Calculated properties

compound; case; method; remark; result
amorphous-phase ZnSnO3; reaction Zn-O + HCl → Zn-Cl + H-O of one molecule with one Zn-O bond, a single bond of length 2.01 Å selected for low TS energy, target Zn bound to 4 O, departing O bound to 2 Sn plus 1 Zn at 98° and 132° from the bond; r2SCAN+rVV10; "this method missed its lab check on reaction energies; a learned potential made the glass; other bonds change too; the search is unsure in glasses with a metal; the molecule falls apart with no barrier; includes a lasting rearrangement of the glass"; "ΔrG at 25 °C and gas partial pressures of 1 bar each 0.57 eV; ΔrG at 400 °C and gas partial pressures of 1 bar each 1.17 eV; ΔrG at 900 °C and gas partial pressures of 1 bar each 1.96 eV"
amorphous Si4O5N2; reaction Si-O + HCl → Si-Cl + H-O of one molecule with one Si-O bond, at one 1.64 Å bond picked for a low transition state and for a low product, with the attacked Si bonded to 3 O and 1 N, and the leaving O to 2 Si at an angle of 94° to the bond; r2SCAN+rVV10; "this method missed its lab check on reaction energies; a learned potential made the glass"; "ΔrG at 25 °C and gas partial pressures of 1 bar each 0.03 eV; ΔrG at 400 °C and gas partial pressures of 1 bar each 0.60 eV; ΔrG at 900 °C and gas partial pressures of 1 bar each 1.33 eV"
amorphous-phase La2Si2O7; reaction Si-O + NH3 → Si-NH2 + H-O of one molecule with one Si-O bond, for one 1.62 Å Si–O bond chosen for a low-energy transition state, attacked Si bonded to 4 O, leaving O bonded to 1 Si and 2 La at 85° and 125° to that bond; r2SCAN+rVV10; "this method missed its lab check on reaction energies; a learned potential made the glass; other bonds change too; the search is unsure in glasses with a metal"; "ΔrG at 25 °C and gas partial pressures of 1 bar each 0.40 eV; ΔrG at 400 °C and gas partial pressures of 1 bar each 1.03 eV; ΔrG at 900 °C and gas partial pressures of 1 bar each 1.80 eV"
amorphous GeS2; reaction Ge-S + NH3 → Ge-NH2 + H-S of one molecule with one Ge-S bond, at one 2.15 Å bond picked for a low transition state, with the attacked Ge bonded to 3 S, and the leaving S to 2 Ge at an angle of 105° to the bond; r2SCAN+rVV10; "this method missed its lab check on reaction energies; a learned potential made the glass; other bonds change too; includes a settling of the glass itself"; "ΔrG at 25 °C and gas partial pressures of 1 bar each -0.50 eV; ΔrG at 400 °C and gas partial pressures of 1 bar each 0.05 eV; ΔrG at 900 °C and gas partial pressures of 1 bar each 0.71 eV"
P2O5-SiO2 glass with an atomic ratio Si:P of 8:1 (model composition Si32P4O74); reaction P-O + HBr → P-Br + H-O of one molecule with one P-O bond, local environment of one typical 1.55 Å bond: 4 O around the attacked P, 1 P and 1 Si around the departing O, with a 152° bond angle at the latter; r2SCAN+rVV10; "this method missed its lab check on reaction energies; the glass is a bond-switching model"; "ΔrG at 25 °C and gas partial pressures of 1 bar each 1.80 eV; ΔrG at 400 °C and gas partial pressures of 1 bar each 2.42 eV; ΔrG at 900 °C and gas partial pressures of 1 bar each 3.21 eV"
SiOCN glass (H atomic fraction 11%, model stoichiometry Si40O40N18C10H14); reaction Si-N + CH3OH → Si-OCH3 + H-N of one molecule with one Si-N bond, Si–N scission at a site chosen as representative, 1.78 Å bond, target Si bound to 1 O, 2 N and 1 C, leaving-group N shared by 3 Si with its other bonds at 109° and 126° to the cleaved one; r2SCAN+rVV10; "this method missed its lab check on reaction energies; the glass is a bond-switching model; the attacked bond doesn't fully break"; "ΔrG at 25 °C and gas partial pressures of 1 bar each 2.20 eV; ΔrG at 400 °C and gas partial pressures of 1 bar each 2.96 eV; ΔrG at 900 °C and gas partial pressures of 1 bar each 3.92 eV"
Si40C44H60 model of a-SiC:H at 42 at% H; reaction Si-H + H2S → Si-SH + H2 of one molecule with one Si-H bond, one site selected as typical, initial bond length 1.49 Å, attacked Si linked to 2 H and 2 C, leaving-group H to 1 Si; r2SCAN+rVV10; "this method missed its lab check on reaction energies; the glass is a bond-switching model"; "ΔGr (byproduct removed to the gas phase, T = 25 °C, pi = 1 bar for every gas) 0.30 eV; ΔGr (byproduct removed to the gas phase, T = 400 °C, pi = 1 bar for every gas) 0.42 eV; ΔGr (byproduct removed to the gas phase, T = 900 °C, pi = 1 bar for every gas) 0.53 eV"
amorphous carbon hydrogenated to 36 at.% H (model composition C96H54); reaction C-C + HBr → C-Br + H-C of one molecule with one C-C bond, at one 1.58 Å bond picked for a low transition state, with the attacked C bonded to 4 C, and the leaving C to 1 H and 2 C at angles of 110° and 125° to the bond; r2SCAN+rVV10; "this method missed its lab check on reaction energies; the glass is a bond-switching model"; "ΔrG at 25 °C and gas partial pressures of 1 bar each 0.87 eV; ΔrG at 400 °C and gas partial pressures of 1 bar each 1.50 eV; ΔrG at 900 °C and gas partial pressures of 1 bar each 2.31 eV"
amorphous-phase HfSiO4; reaction Si-O + CH3OH → Si-OCH3 + H-O of one molecule with one Si-O bond, local environment of one typical 1.63 Å bond: 4 O around the attacked Si, 1 Si and 1 Hf around the departing O, with a 137° bond angle at the latter; r2SCAN+rVV10; "this method missed its lab check on reaction energies; a learned potential made the glass; other bonds change too; the search is unsure in glasses with a metal; the attacked bond doesn't fully break"; "ΔrG at 25 °C and gas partial pressures of 1 bar each 1.49 eV; ΔrG at 400 °C and gas partial pressures of 1 bar each 2.30 eV; ΔrG at 900 °C and gas partial pressures of 1 bar each 3.36 eV"
a-SiOₓ (x = 1.5, Si44O66 model); reaction Si-Si + H2 → Si-H + H-Si of one molecule with one Si-Si bond, site picked for a low transition state and a low product: 2.36 Å bond, attacked Si coordinated by 2 O and 2 Si, leaving Si coordinated by 2 O and 2 Si at 100°, 101°, 108° to the bond; r2SCAN+rVV10; "this method missed its lab check on reaction energies; the glass is a bond-switching model"; "ΔrG at 25 °C and gas partial pressures of 1 bar each -0.29 eV; ΔrG at 400 °C and gas partial pressures of 1 bar each 0.21 eV; ΔrG at 900 °C and gas partial pressures of 1 bar each 0.88 eV"
amorphous-phase GeSe2; reaction Se-Se + HCl → Se-Cl + H-Se of one molecule with one Se-Se bond, at one 2.34 Å bond picked for a low transition state and for a low product, with the attacked Se bonded to 1 Se and 1 Ge, and the leaving Se to 1 Se and 1 Ge at an angle of 101° to the bond; r2SCAN+rVV10; "this method missed its lab check on reaction energies; a learned potential made the glass; the attacked bond doesn't fully break; counted from a lower form of the glass"; "ΔrG at 25 °C and gas partial pressures of 1 bar each 0.61 eV; ΔrG at 400 °C and gas partial pressures of 1 bar each 1.13 eV; ΔrG at 900 °C and gas partial pressures of 1 bar each 1.78 eV"
amorphous-phase GeSe; reaction Ge-Se + HCl → Ge-Cl + H-Se of one molecule with one Ge-Se bond, attack on Ge bonded to 4 Se, cleaving one typical 2.4 Å bond to Se that bridges 2 Ge at 98°; r2SCAN+rVV10; "this method missed its lab check on reaction energies; a learned potential made the glass"; "ΔrG at 25 °C and gas partial pressures of 1 bar each 1.29 eV; ΔrG at 400 °C and gas partial pressures of 1 bar each 1.84 eV; ΔrG at 900 °C and gas partial pressures of 1 bar each 2.54 eV"
amorphous-phase As2Se3; reaction Se-Se + H2 → Se-H + H-Se of one molecule with one Se-Se bond, at one 2.37 Å bond picked for a low product, with the attacked Se bonded to 1 Se and 1 As, and the leaving Se to 1 Se and 1 As at an angle of 97° to the bond; r2SCAN+rVV10; "this method missed its lab check on reaction energies; a learned potential made the glass"; "ΔrG at 25 °C and gas partial pressures of 1 bar each 0.37 eV; ΔrG at 400 °C and gas partial pressures of 1 bar each 0.75 eV; ΔrG at 900 °C and gas partial pressures of 1 bar each 1.24 eV"
amorphous-phase CaMgSi2O6; reaction Ca-O + NH3 → Ca-NH2 + H-O of one molecule with one Ca-O bond, single 2.38 Å bond chosen for low ETS, 5 O around the attacked Ca, 1 Si and 3 Ca around the leaving O, whose other bonds make 112°, 118° and 136° with this one; r2SCAN+rVV10; "this method missed its lab check on reaction energies; a learned potential made the glass; other bonds change too; the search is unsure in glasses with a metal"; "ΔrG at 25 °C and gas partial pressures of 1 bar each 1.19 eV; ΔrG at 400 °C and gas partial pressures of 1 bar each 1.82 eV; ΔrG at 900 °C and gas partial pressures of 1 bar each 2.62 eV"